Formula, Case, Theory, Remark, "Segregation energy from its most stable form, off the lattice sites beside an empty Al site, in bulk Al (negative if bound) (most stable site) [eV]"
fcc Al symmetric tilt Σ5 (310)/[001] GB with F solute, 1 solute atom per 1.01 nm², RPBE, the same calculation in r2SCAN missed its lab check, -0.56